Calculated properties

Crystal & Symmetry & System & Method & Remark & Result & measured \\
\hline
Ga8PAs4Sb3 & Cm & neutral Sb-on-As antisite (site 2 of 4), 32-atom cell, from the pure elements & BEEF-vdW & doubtful: it includes the strain energy of another functional's geometry & energy of formation 0.6 eV & - \\
perovskite strontium ferrate(IV) & - & - & OFR2 & - & density of states within about 0.4 eV of the Fermi energy 0.240 states/eV per atom; spin polarization ratio near the Fermi energy -33.04 %; highest spin magnetic moment among all atomic sites 2.832 Bohr magnetons & ordered moment 2.7 μB (cubic perovskite, for Fe, 77 K, stoichiometric, helical order) \\